DFT results

Formula, Symmetry, System, Method, Result
Ba5LaO6, No. 12, "neutral Ba vacancy (site 1 of 3), 36-atom cell", r²SCAN+D3(BJ)-ATM, density of states within about 0.4 eV of the Fermi level 0.125 states/eV per atom
β-molybdenum diboride, No. 166, "vanadium atom occupying a Mo lattice site, 1 in 8", DFT-PBEsol, density of states within about 0.4 eV of the Fermi level 0.311 states/eV per atom
V12CoPd3, Fm-3, -, DFT-r2SCAN, density of states within about 0.4 eV of the Fermi level 1.190 states/eV per atom; energy of mixing from V3Co and V3Pd in the Pm-3n structure -1.325 meV/atom
ZrRuPdGa, No. 119, -, r²SCAN-L, density of states within about 0.4 eV of the Fermi level 0.354 states/eV per atom
NbTi5O12, No. 12, -, GFN1-xTB (tight binding), density of states within about 0.4 eV of the Fermi level 0.539 states/eV per atom
MgCoNi2N, No. 123, -, DFT-r2SCAN, density of states within about 0.4 eV of the Fermi level 0.437 states/eV per atom; spin polarisation near the Fermi level -33.25 %; largest spin moment on one atom 1.502 μB
Nb2IrPdSi2, No. 26, "Ge atom occupying a Si lattice site (site 1 of 2), 1 in 8", r²SCAN+SOC, density of states within about 0.4 eV of the Fermi level 0.474 states/eV per atom
AgTlO2, R-3m, "Au substituting for Ag, 11.1% Au", DFT-PBEsol, density of states within about 0.4 eV of the Fermi level 0.304 states/eV per atom
Ca3Ru4Ge4, I-43m, "Zn substituting for Ge, 1 in 12", DFT-PBEsol, density of states within about 0.4 eV of the Fermi level 0.565 states/eV per atom
CaYPt2, No. 225, -, DFT (LDA), density of states within about 0.4 eV of the Fermi level 0.434 states/eV per atom
V2Pt9Ag, P4/mmm, "Au substituting for Pt (site 1 of 4), 1 in 18", r²SCAN+rVV10, density of states within about 0.4 eV of the Fermi level 0.808 states/eV per atom; spin polarisation near the Fermi level 29.55 %; largest spin moment on one atom 1.325 μB
Cr5B2Ge, No. 140, -, MS-B86bl, density of states within about 0.4 eV of the Fermi level 0.955 states/eV per atom